Calculated properties

Task: estimate the PBEsol on HSE06 geometries result for Tl on a lattice site in diamond cubic Si (space group Fd-3m) (charge 0, spin 1/2, about C3v symmetry, nucleus: Si with 4 Si at 2.35 to 2.36 Å, 5.82 Å from the atom with the most spin, mean of 3 alike) (remark: probably depends on the cell's size).
Answer: net spin on the atom (in its Voronoi cell) 0.010 electrons

Task: estimate the ωB97M-V//r2SCAN+rVV10 result for the ligand transfer F* + CCl4 → Cl* + CFCl3, which hands Cl to a top Al atom (originally bonded to 6 F) on 6-coordinate surface site on α-AlF3(01-12) (1.92 nm² cell) (remark: r2SCAN+rVV10 missed its lab check on barriers; a higher saddle may lie on the way; the barrier may be largely the molecule's release from another site; the saddle may be that of another motion).
Answer: activation barrier (from the adsorbed state) 0.79 eV, transition-state energy (relative to the separated reactants) 0.17 eV, reverse barrier (from an intermediate) 0.71 eV and overall barrier (largest rise from any state to a later one, desorption included) 0.79 eV

Task: estimate the r2SCAN+rVV10 result for a free-standing (01-12) film of 7 cation layers cut from α (corundum, R-3c) Al2O3 (indexed on a 4.8 × 4.8 × 13.0 Å cell, bare) (remark: not checked against measurements).
Answer: mean bond length of O bound to 2 cations (at the face with the higher vacuum level) 1.71 Å, mean Bader charge of O bound to 2 cations (at the face with the higher vacuum level) -1.60 e, mean bond length of O bound to 3 cations (at the face with the higher vacuum level) 1.81 Å and mean Bader charge of O bound to 3 cations (at the face with the higher vacuum level) -1.66 e

Q: What does rev-vdW-DF2 give for CH3CH2CHC(a) → CH3CHCHC(a) + H(a) on the Rh(211) facet (remark: this method missed its lab check)?
A: The activation barrier from the adsorbed reactant is 0.16 eV.

Task: estimate the PW6B95-D3(BJ)//ωB97X-D3(BJ) result for the gas-phase ligand exchange SiH(N(CH3)2)3 + Al(CH3)3 → Si(CH3)(N(CH3)2)3 + AlH(CH3)2 (remark: not checked against measurements).
Answer: reaction enthalpy at 298 K -1.3 kJ/mol

Task: estimate the LAK on r2SCAN geometries result for an O atom (bonded to 4 Zn; 1.65 Å from the defect) at interstitial H (charge +1; as a hydroxyl; nearest metals Zn at 2.3 Å, Zn at 2.4 Å, Zn at 2.4 Å, Zn at 2.6 Å and Zn at 2.6 Å) in amorphous In-Zn mixed oxide with a molar In-to-Zn ratio of 1:3 (remark: such values missed their lab check; a learned potential made the glass).
Answer: quadrupole coupling C_Q of ¹⁷O 1.48 MHz

Q: What does rev-vdW-DF2 on r2SCAN+rVV10 geometries give for the reaction Si-O + H2O → Si-OH + H-O of one molecule with one Si-O bond in a-SiOₓ (x = 1.5, Si44O66 model) (at one 1.64 Å bond picked as typical, with the attacked Si bonded to 4 O, and the leaving O to 2 Si at an angle of 124° to the bond) (remark: the same calculation in r2SCAN+rVV10 missed its lab check on reaction energies; the glass is a bond-switching model)?
A: The reaction energy (from the free gas and the empty glass, negative if favourable) is 0.72 eV.

Task: estimate the rev-vdW-DF2 result for subsurface interstitial O under the Ni-terminated δ-Ni2Si(100) surface (axes b < a < c, the most weakly bound atom of an adsorbed layer of 9.6 O atoms/nm² (5 per cell), with the others left on the surface, most stable site up to 2.15 Å deep) (remark: this method missed its lab check on pure metals; a host atom moved far off its site; metastable, as a structure with a displaced host atom lies lower; reference state: metastable, as a structure with another adatom moved lies lower).
Answer: energy relative to O on the surface 0.62 eV

Q: What does transition-state theory with Eckart tunneling on ωB97M-V//ωB97X-D3(BJ) give for the formation of RhHCl2(CO) from RhCl(CO) and HCl by gas-phase oxidative addition (remark: this method missed its lab check on rates; needs a change of spin, so may be far slower; may be far slower at low pressure; a path in another spin may be far faster)?
A: The log10 of the rate constant in cm³ molecule⁻¹ s⁻¹ (100 °C, triplet path, high-pressure limit) is -19.3, the log10 of the rate constant in cm³ molecule⁻¹ s⁻¹ (200 °C, triplet path, high-pressure limit) is -17.6, the log10 of the rate constant in cm³ molecule⁻¹ s⁻¹ (300 °C, triplet path, high-pressure limit) is -16.5 and the log10 of the rate constant in cm³ molecule⁻¹ s⁻¹ (400 °C, triplet path, high-pressure limit) is -15.7.

Task: estimate the HSE06-D3(BJ)//r2SCAN+rVV10 with a ωB97M-V cluster correction result for the etch step (*O)3Si(OH) + HF(g) → (*O)2SiF(OH) + *OH (HF breaking the Si-O back bond, with a neighbouring group of the surface as the proton's relay) on amorphous SiO2 surface bearing 1.4 free OH groups per square nanometer (at the Si that starts bonded to O at 1.62, O at 1.63, O at 1.65 and O at 1.66 Å, whose 1.63 Å bond breaks, 1.45 nm² cell) (remark: r2SCAN+rVV10 missed its lab check on barriers; one patch of a glass that a learned potential made; one site of one small amorphous model; other bonds change too; the surface is metastable, as it has a lower form).
Answer: activation barrier (from the adsorbed state) 1.45 eV, transition-state energy (relative to the separated reactants) 1.09 eV and reverse barrier 2.45 eV

Q: What does r2SCAN+rVV10//rev-vdW-DF2 give for cyclo[CCCCHCHCH] adsorbed on Ru(10-15) (remark: the same calculation in rev-vdW-DF2 missed its lab check)?
A: The formation energy (against CH4(g) and H2(g)) is 6.66 eV.

Q: What does r2SCAN+rVV10//rev-vdW-DF2 give for surface-bound CNH on IrSi (011) in the b < a < c axis setting, Si-terminated (remark: the same calculation in rev-vdW-DF2 missed its lab check)?
A: The formation energy (against CH4(g), NH3(g) and H2(g)) is 1.88 eV.

Task: estimate the GGA-PBEsol result for a Mo adatom on Ir(110).
Answer: energy change on exchange with a surface atom -0.368 eV

Task: estimate the B2GP-PLYP-D3(BJ)//ωB97X-D3(BJ) result for electron attachment to an isolated Zn(O2CH)2 molecule with dissociation into neutral Zn(O2CH) and the O2CH⁻ anion (remark: not checked against measurements).
Answer: thermochemical threshold energy at 0 K 1.00 eV

Q: What does r2SCAN+rVV10 give for the reaction MoF6 → MoF6* (between the inhibitors) at a full inhibitor layer of ethanol (bound by EtOH → C2H5O* + ½ H2; 6.7 per nm²) on clean TiN (100) facet (1.78 nm² cell) (remark: not checked against measurements; the top may be a constrained point on the way into the layer)?
A: The transition-state energy (relative to the separated reactants) is -0.70 eV.

Q: What does r²SCAN give for ZrO2 (polar orthorhombic, No. 29) doped with Y and Mo on 12.5% and 6.25% of the cation sites respectively (stress-free, one quasi-random Zr26Y4Mo2O64 cell)?
A: The mean static permittivity (at fixed strain) is 27.8, the static permittivity along the long axis a (at fixed strain) is 21.6, the static permittivity along b (at fixed strain) is 30.5 and the static permittivity along the polar axis c (at fixed strain) is 31.2.

Task: estimate the r²SCAN result for an O atom (bonded to 3 In and 1 Zn at 1.92 to 2.30 Å) in amorphous In-Ga-Zn-O (In:Ga:Zn = 5:1:3) (defect-free, quenched sample 2) (remark: such values missed their lab check; a learned potential made the glass).
Answer: quadrupole coupling C_Q of ¹⁷O 2.97 MHz and field-gradient asymmetry η 0.31

Q: What does ωB97M-V//ωB97X-D3(BJ) give for gaseous AsMe2Ph (name: dimethyl(phenyl)arsine)?
A: The As 4p share of the orbital emptied by vertical ionization is 62 %, the C 2p share of the orbital emptied by vertical ionization is 15 %, the As 4s share of the orbital emptied by vertical ionization is 13 %, the H 1s share of the orbital emptied by vertical ionization is 7 % and the root-mean-square radius of the orbital emptied by vertical ionization is 1.8 Å.

Q: What does r2SCAN-D4/SMD//B3LYP-D4 give for the aqueous cleavage of the Si-Sn bond of Si(OH)3-SnH3 (a cluster model of SiGeSn) by OH⁻ (3 further explicit waters, etchant at 1 mol/L, associative path) (remark: this method missed its lab check)?
A: The Gibbs energy of the product complex relative to the separated reactants (25 °C) is -100.2 kJ/mol.

Q: What does LAK on r2SCAN geometries give for a Zn atom (bonded to 4 O; 2.74 Å from the defect) at interstitial H (charge -1; as a hydroxyl; nearest metals Zn at 2.4 Å, Zn at 2.4 Å, Zn at 2.6 Å, Zn at 2.7 Å and In at 2.7 Å) in amorphous In-Ga-Zn-O (In:Ga:Zn = 1:3:6) (remark: such values missed their lab check; a learned potential made the glass; it may ionize in a larger cell; metals trap two of the electrons, and in HSE06 such forms are almost never as stable as charge +1)?
A: The quadrupole coupling C_Q of ⁶⁷Zn is 34.5 MHz.

Q: What does a collision-limit estimate on r2SCAN-D4//PBE0-D3(BJ) with Lindemann falloff give for the gas-phase reaction CF2CCHCCF → CF2CCCCF + H (remark: not checked against measurements)?
A: The log10 of an upper bound on the rate constant in s⁻¹ (300 °C, in 100 Pa of N2) is -11.1.

Task: estimate the rev-vdW-DF2 result for decomposition of adsorbed RhH(PF3)4 to adsorbed RhH(PF3)3 and adsorbed PF3 on Al/Rh-terminated RhAl(110) (remark: this method missed its lab check).
Answer: activation barrier from the adsorbed reactant 0.65 eV and energy of the transition state relative to the gas-phase reactant 0.07 eV

Q: What does scalar-relativistic ωB97M-V give for the Na–Bi pair (neutral atoms, isolated) (lowest electronic state found, head-on collision, by centre-of-mass energy) (remark: not checked against measurements; lacks spin-orbit coupling, which matters here)?
A: The distance of closest approach (at 1 eV) is 2.157 Å, the distance of closest approach (at 3 eV) is 1.972 Å, the distance of closest approach (at 10 eV) is 1.644 Å, the distance of closest approach (at 30 eV) is 1.338 Å and the distance of closest approach (at 100 eV) is 1.046 Å.

Q: What does harmonic transition-state theory on rev-vdW-DF2 give for the reaction CH2C(NH)NH2* → CH2C(N)NH2* + H* on Ni/Si-terminated NiSi(111) (remark: this method missed its lab check on barriers)?
A: The log10 of the forward rate constant in s⁻¹ (200 °C) is 3.1, the log10 of the forward rate constant in s⁻¹ (300 °C) is 4.9, the log10 of the forward rate constant in s⁻¹ (400 °C) is 6.1 and the log10 of the backward rate constant in s⁻¹ (300 °C, per site at unit coverages) is -0.4.

Task: estimate the HSE06 result for a vacancy–B defect pair (V_{C}–B_{C}) in 4H-SiC (space group P6_3mc) (in its lowest form at each charge) (remark: not checked against measurements).
Answer: relaxation volume (charge +1, Fermi level at the valence band top) 4.1 Å³, relaxation volume (charge +1, Fermi level at the conduction band bottom) 4.5 Å³, slope of the formation energy with tensile biaxial strain in the (001) plane (charge +1, Fermi level at the valence band top) -116 meV/%, slope of the formation energy with tensile strain under uniaxial stress along [100] (charge +1, Fermi level at the valence band top, minimum over orientations) -66 meV/% and slope of the formation energy with tensile strain under uniaxial stress along [100] (charge +1, Fermi level at the valence band top, maximum over orientations) -21 meV/%

Q: What does ωB97M-V//ωB97X-D3(BJ) give for the reactant complex of the gas-phase abstraction Pt(MeCp)(CH3)3 + CH3 → Pt(cyclo[C(CH2)CHCHCHCH])(CH3)3 + CH4 (doublet) (remark: not checked against measurements)?
A: The enthalpy at 298 K relative to the separated reactants is -3.9 kJ/mol.

Task: estimate the LAK + Landauer transport result for C interstitial at the asymmetric Σ75 (3 -4 0)/(2 -11 10) grain boundary in fcc Cu (misorientation 52.2°) (site ranked 10 of 70 from the most stable by a learned potential, 1.04 solute atoms per nm²) (remark: the same calculation in r2SCAN missed its lab check on pure metals' clean boundaries).
Answer: specific resistance added to the clean boundary's 0.059 fΩ m², specific resistance 0.260 fΩ m², mean electron reflection probability 23.3 % and Landauer conductance per area 0.8946 ×10¹⁵ S/m²

Task: estimate the scalar-relativistic ωB97M-V result for an isolated pair of neutral H and Xe atoms (lowest electronic state found, relative to the separate atoms) (remark: not checked against measurements).
Answer: interaction energy (0.6 Å apart) 86.13 eV, interaction energy (0.7 Å apart) 54.90 eV, interaction energy (0.8 Å apart) 35.44 eV, interaction energy (0.9 Å apart) 23.17 eV, interaction energy (1 Å apart) 15.47 eV and interaction energy (1.1 Å apart) 10.68 eV

Task: estimate the r2SCAN-D4//PBE0-D3(BJ) result for the gas-phase reaction Ca(iPr-amd)2 → Ca(iPr-amd) + iPr-amd (iPr-amd: N,N'-diisopropylacetamidinato) (remark: not checked against measurements).
Answer: bond dissociation enthalpy at 298 K 407.3 kJ/mol

Q: What does one-shot HSE06 on r2SCAN+rVV10 orbitals and geometries give for a vacuum-separated HfO2 (-111) slab containing 3 cation layers and constructed from the monoclinic structure (space group P21/c) (with 4 H2O taken up on each face per 44 Å² cell) (remark: not checked against measurements; some molecules are loosely bound and turn easily; sensitive to the arrangement of H; the k-mesh can miss a band edge)?
A: The ionisation energy (face with the higher vacuum level) is 6.26 eV, the ionisation energy (face with the lower vacuum level) is 6.23 eV, the electron affinity (face with the higher vacuum level) is 0.64 eV, the electron affinity (face with the lower vacuum level) is 0.60 eV and the computed band gap (counting any surface states) is 5.62 eV.

Q: What does r2SCAN+rVV10 give for a free-standing (211) film of 2 cation layers cut from antipolar orthorhombic (Pbca) Hf0.5Zr0.5O2 (indexed on a 10.0 × 5.2 × 5.1 Å cell, Hf and Zr in alternate planes, bare) (remark: not checked against measurements; it may have no barrier to the lower form; only metastable)?
A: The spacing between cation layers 1 and 2 (counted from the face with the higher vacuum level) is 2.960 Å.

Q: What does RPBE-D3//r2SCAN+rVV10 give for AlMe2Cl adsorbed on bare anatase TiO2(001) (coverage 0.78 per nm², intact) (remark: not checked against measurements; the real surface's reconstruction is left out; at best metastable, as a reacted form is lower in r2SCAN+rVV10)?
A: The adsorption energy (against half a free [AlMe2Cl]2 molecule) is -1.73 eV.